Compound	Space group	System	Method	Remark	γ_surf [J m⁻²]
SrCaO4	C2/m	(010) surface, film thickness 4.7 Å	SevenNet-0+D3(BJ) (machine-learned potential)	-	0.70
MgMnSi	P4/nmm	(100) surface, film thickness 7.6 Å	LDA	doubtful: it includes the strain energy of another functional's geometry	1.81
Hg2SSe	I-42d	(110) surface, film thickness 10.6 Å	PBEsol+D3(BJ)	doubtful: it includes the strain energy of another functional's geometry	0.44
AuRhO2	P6_3/mmc	(10-10) surface, film thickness 5.3 Å	PBEsol	-	1.11
MgCd4O5	I4/mmm	(110) surface, film thickness 4.6 Å	PBEsol	-	0.67
Ta3Mo5	I4mm	(100) surface, film thickness 4.5 Å	PBEsol	-	3.02
CrAl4	I4/m	(101) surface, film thickness 12.1 Å	LDA	doubtful: it includes the strain energy of another functional's geometry	1.72
Sr2Pt2In	C2/c	(100) surface, 9.9 Å film	r2SCAN+D3(BJ)-ATM	doubtful: it includes the strain energy of another functional's geometry	1.00
TiRu5Si4	P4/mmm	(101) surface, 8.6 Å film	HISS	doubtful: it includes the strain energy of another functional's geometry	2.95
Hf3PTe3	P2_1/m	(010) surface, film thickness 9.6 Å	r2SCAN+SOC	doubtful: it includes the strain energy of another functional's geometry	0.99
TaNb2C3	P4/nmm	(100) surface, film thickness 9.4 Å	r2SCAN+SOC	-	3.22
PdPt2Sb2	R-3m	(10-11) surface, film thickness 10.3 Å	HSEsol	doubtful: it includes the strain energy of another functional's geometry	1.15